{"compound": "CaMoO4", "space_group": "C2/m", "method": "r2SCAN", "hole self-trapping energy [eV]": 0.825, "depth of the self-trapped hole's level [eV]": 2.57}
{"compound": "CdAsS3", "space_group": "C2/m", "method": "r2SCAN+rVV10", "remark": "no self-trapped carrier was found", "hole self-trapping energy [eV]": 0.00}